Calculated properties

## amorphous phase of In-Ga-Zn-O with 3:1:1 cation stoichiometry, In atom (bonded to 6 O at 2.08 to 2.32 Å) (the 2nd highest in coupling of 3 such), non-defective cell, melt-quench realization 5
HSE06 on r2SCAN geometries results
remark: such values missed their lab check, which had only other elements; a learned potential made the glass
quadrupole coupling C_Q of ¹¹⁵In: -213 MHz

## amorphous In-Ga-Zn oxide (In:Ga:Zn = 5:1:6), In atom (bonded to 5 O; 3.20 Å from the defect) at interstitial H (charge -1; as a hydroxyl; nearest metals Zn at 2.3 Å, Zn at 2.4 Å, Zn at 2.5 Å, In at 2.5 Å and Zn at 2.8 Å)
HSE06 on r2SCAN geometries results
remark: such values missed their lab check, which had only other elements; a learned potential made the glass; it may ionize in a larger cell; metals trap two of the electrons, and in HSE06 such forms are almost never as stable as charge +1
quadrupole coupling C_Q of ¹¹⁵In: 216 MHz

## amorphous In-Ga-Zn oxide (In:Ga:Zn = 10:1:1), In atom (with a share of the trapped electrons; neighbours O at 2.05, 2.21, 2.36 and 2.43 Å; nearest metal Ga at 2.70 Å; 1.79 Å from the defect) at an O vacancy holding one H (charge -1; as H on metal; the missing O was bonded to 3 In and 1 Ga; nearest metals In at 1.8 Å, Ga at 1.9 Å, In at 2.4 Å, In at 2.8 Å and In at 3.4 Å)
r²SCAN results
remark: such values missed their lab check, which had only other elements; a learned potential made the glass; it may ionize in a larger cell; metals trap two of the electrons, and in HSE06 such forms are almost never as stable as charge +1; the sign means little, as η is near 1
quadrupole coupling C_Q of ¹¹⁵In: -328 MHz
field-gradient asymmetry η: 0.89

## amorphous In-Ga-Zn oxide (In:Ga:Zn = 2:3:1), In atom (bonded to 4 O; 3.12 Å from the defect) at an O vacancy holding two H (charge +2; as one H on metal and a hydroxyl; the missing O was bonded to 1 In and 2 Ga; nearest metals Ga at 1.9 Å, In at 2.1 Å, Ga at 2.5 Å, In at 3.1 Å and Ga at 3.5 Å)
r²SCAN results
remark: such values missed their lab check, which had only other elements; a learned potential made the glass
quadrupole coupling C_Q of ¹¹⁵In: 196 MHz
field-gradient asymmetry η: 0.73

## amorphous In-Zn oxide (In:Zn = 1:1), In atom (bonded to 4 O; 3.60 Å from the defect) at interstitial H (charge -1; as a hydroxyl; nearest metals Zn at 2.6 Å, Zn at 2.6 Å, In at 2.7 Å, In at 2.7 Å and Zn at 3.0 Å)
HSE06 on r2SCAN geometries results
remark: such values missed their lab check, which had only other elements; a learned potential made the glass; it may ionize in a larger cell; metals trap two of the electrons, and in HSE06 such forms are almost never as stable as charge +1; includes a lasting rearrangement of the glass
quadrupole coupling C_Q of ¹¹⁵In: 344 MHz

## non-crystalline In-Zn oxide of metal composition In:Zn = 1:2, In atom (bonded to 5 O; to 4 O without the defect; 3.92 Å from the defect) at interstitial H (charge -1; as H on metal; nearest metals Zn at 1.6 Å, In at 2.2 Å, Zn at 2.4 Å, In at 3.1 Å and Zn at 3.1 Å)
LAK on r2SCAN geometries results
remark: such values missed their lab check, which had only other elements; a learned potential made the glass; usually not the lowest form at this charge
quadrupole coupling C_Q of ¹¹⁵In: 148 MHz

## non-crystalline In-Zn oxide of metal composition In:Zn = 5:1, In atom (bonded to 5 O at 2.09 to 2.17 Å), non-defective cell, melt-quench realization 7
HSE06 on r2SCAN geometries results
remark: such values missed their lab check, which had only other elements; a learned potential made the glass
quadrupole coupling C_Q of ¹¹⁵In: 221 MHz

## a-In₂O₃, In atom (bonded to 7 O; 2.40 Å from the defect) at interstitial H (charge +1; as a hydroxyl; nearest metals In at 2.4 Å, In at 2.4 Å, In at 2.5 Å, In at 2.7 Å and In at 3.5 Å)
r²SCAN results
remark: such values missed their lab check, which had only other elements; a learned potential made the glass; the structure isn't a minimum in HSE06
quadrupole coupling C_Q of ¹¹⁵In: -129 MHz
field-gradient asymmetry η: 0.86